Task: estimate the r2SCAN result for the (112) surface of Ag5BiF8 [I-4m2].
Answer: surface formation energy 0.44 J/m^2

Task: estimate the r2SCAN result for the (102) surface plane of YZr2VO8 [I-42m, #121].
Answer: surface formation energy 1.42 J/m^2

Experiment gives Au (Fm-3m) a mean surface energy of 1.41 J/m² (near melting point).
Q: What does r2SCAN give for the (111) surface of Au [Fm-3m]?
A: The surface formation energy is 0.87 J/m^2.

Task: estimate the r2SCAN result for the (0001) surface plane of Na6Zr14N21 [P-3, #147].
Answer: surface formation energy 0.85 J/m^2

Task: estimate the r2SCAN+rVV10 result for the (112) surface of Cs2(N3)I [I4/mmm].
Answer: surface formation energy 0.24 J/m^2

Q: What does r2SCAN give for the (01-12) surface plane of Li4Ba3SrP4 [P-3m1, #164] (remark: perhaps lowered by a distortion)?
A: The surface formation energy is 0.62 J/m^2.

Task: estimate the r2SCAN result for the (11-23) surface plane of Cu3Ta4O12 [R3c, #161].
Answer: surface formation energy 1.14 J/m^2

Task: estimate the r2SCAN+rVV10 result for the (001) surface of Ta3S2 [I4/mmm].
Answer: surface formation energy 0.29 J/m^2

Q: What does r2SCAN give for the (001) surface plane of Ca2LaYGa2O8 [Pmc21, #26] (remark: may be polar)?
A: The surface formation energy is 2.37 J/m^2.

Q: What does r2SCAN+rVV10 give for the (110) surface plane of AlGeSe4 [I-42m, #121]?
A: The surface formation energy is 0.15 J/m^2.

Task: estimate the r2SCAN+rVV10 result for the (11-23) surface plane of Ca2ThF6 [P63/mmc, #194] (remark: may be polar).
Answer: surface formation energy 0.75 J/m^2

Task: estimate the r2SCAN+rVV10 result for the (0001) surface plane of In2Te [P-3m1, #164].
Answer: surface formation energy 0.46 J/m^2